First-principles data

zirconium tantalum tungsten carbide ZrTaW₂C₄ (space group P2₁/m, No. 11) / PET-OMAD-S (machine-learned potential) / formation energy -0.37 eV/atom
WTi3C4 (space group I4/mmm) / r2SCAN+SOC (remark: doubtful: it includes the strain energy of another functional's geometry) / formation energy -0.85 eV/atom
Cs₃Cl₂Br (space group P-3m1, No. 164) / r2SCAN / volume 44.8 Å³/atom
(110) intermetallic MgWRh₂ surface (space group P4/mmm, No. 123), 8.1-Å-thick slab / PET-OMat-S (machine-learned potential) / surface energy 2.03 J/m2